SrCa2Au (P4/mmm), neutral Sr vacancy, 32-atom cell; DFT (r2SCAN); mean outward NN displacement Δr around the defect: -0.142 Å; maximum displacement of a host atom from its unrelaxed position: 0.579 Å
Hf₄Sc₃Zr₄ (Immm, No. 71); DFT (r2SCAN); ΔHf: 0.1 eV/atom
SrMg9Pd3 (P-1), neutral Pd vacancy (next to 8 Mg and 2 Pd), 26-atom cell; hybrid DFT (HSE06); DOS within ~0.4 eV of EF: 0.403 states/eV per atom
Ag₄CuLiMg₂Sc₈ (Imm2, No. 44); PET-OMat-S (machine-learned potential); atomic volume: 21 Å^3/atom
Nb5Se4 (I4/m), Au substituting for Nb (12-fold site), 1 in 15; r2SCAN+rVV10; substitutional energy: 1.0 eV
CoNi2Ga6 (P-3m1), (10-10) surface, 10.4 Å film; DFT (r2SCAN); vacuum work function: 4.5 eV
InLa₂Pd₃Sn₄ (P-4m2, No. 115), neutral tin-site vacancy (site 3 of 3), calculated in a cell of 30 atoms; DFT-PBEsol; DOS within ~0.4 eV of EF: 0.494 states/eV per atom
Cd2ZnS2Te (Imm2), (010) surface, 4.2 Å film; DFT-PBEsol; γ_surf: 0.3 J m⁻²
BrMnSbSe₂ (Pnma, No. 62), (010)-oriented surface, d_slab = 7.9 Å; r2SCAN+rVV10 (remark: not the ground state); net spin moment: 1.0 μB/atom
niobium disulfide (NbS₂) (P-6m2, No. 187), sulfur-site arsenic (site 3 of 4), substituted fraction x = 1/24; DFT (r2SCAN); DOS within ~0.4 eV of EF: 0.698 states/eV per atom
In2Al3BAs6 (Cm), Ge substituting for In (site 2 of 2), 1 in 6; r2SCAN+D3(BJ); substitutional energy: 1.1 eV
Al₇As₂P₅ (Cm, No. 8), aluminum-site tin (site 6 of 7), substituted fraction x = 1/21; MACE-MPA-0 (machine-learned potential); substitutional energy: 1.4 eV
cobalt distannide (CoSn₂) (I4/mcm, No. 140); DFT (LDA); DOS within ~0.4 eV of EF: 0.565 states/eV per atom
AgAlZr (P-62m, No. 189), (10-10)-oriented surface, d_slab = 5.9 Å; hybrid DFT (HSE06); DOS within ~0.2 eV of EF: 0.919 states/eV per atom
Rh2Ni3 (Immm), (001) surface, 6.4 Å film; DFT-PBEsol; DOS within ~0.2 eV of EF: 1.994 states/eV per atom; spin polarisation near the Fermi level: -40.56 %; max. atomic spin moment ms: 0.712 μ_B
Mo₅Ta₄Ti (P4/mmm, No. 123); BEEF-vdW; DOS within ~0.2 eV of EF: 0.915 states/eV per atom